compound, space group, system, theory, remark, result
MgPt₅, #65, -0.75% strain applied along the [100] axis, PET-OMAD-S (machine-learned potential), -, strain energy per atom 0.424 meV/atom; longitudinal stress in uniaxial tension (+) or compression (−) -1.202 GPa
MnZnP₂O₇, #5, -, SevenNet-l3i5 (machine-learned potential), without LO-TO splitting, highest Γ-point phonon frequency 1046 cm-1
HfTiTaSn, P4mm, -, PBEsol, -, electrical resistivity at 300 K 35 μΩ cm
WNi3Zn2, P4/mmm, -, rev-vdW-DF2, -, density of electronic states g(E) within roughly 0.2 eV on either side of the Fermi level 0.535 states/eV per atom
Al₃As₂Sb, #186, -, PBEsol, -, conduction-band effective mass 0.11 m_e
FeCoNi₂, #123, -, PBEsol, -, bulk modulus B 229 GPa
BeZnGeSiAs₄, #82, -, HSE06, -, E_form -0.3 eV per atom
Bi₂In₂STe₅, #160, -, r2SCAN+SOC, doubtful: the gap is so narrow that the bands may be crossed or inverted, calculated band gap 0.1 eV
Cd₄HgSe₅, #160, -, LDA, -, V/N 28 Å3/atom
Al₂SnTe, #122, -, PBEsol+D3, -, V/N 29 Å3/atom
Ag2HgSbTe4, I-42m, -, r2SCAN, -, density of electronic states g(E) within roughly 0.2 eV on either side of the Fermi level 0.423 states/eV per atom
In5Al2As5Bi2, R3m, -, PET-MAD-S 1.6 (machine-learned potential), -, stiffness matrix element C44 21.73 GPa; Poisson's ratio (Hill) 0.299; polycrystalline longitudinal elastic wave velocity v_l 3.815 km s⁻¹; polycrystalline transverse sound velocity 2.043 km s⁻¹; Debye characteristic temperature from elastic data 220.3 K
SiGe, #69, "(001) biaxial strain, ε = -0.5%", GFN1-xTB (tight binding), -, strain energy per atom 0.438 meV/atom; average in-plane stress (tensile positive) -0.580 GPa
Pb5SSe2Te2, R3m, -, r2SCAN, -, V/N 31 Å3/atom
ilmenite-type ZnGeO3, R-3, +3% biaxial strain in the (11-20) plane, r2SCAN, doubtful: a label or description may not fit the structure that was computed, V/N 10 Å3/atom
Mn₃Ga₂Al, #65, -, HSE06, -, density of electronic states g(E) within roughly 0.2 eV on either side of the Fermi level 0.352 states/eV per atom; spin polarisation near the Fermi level -18.87 %; highest spin moment of any atom 4.282 μB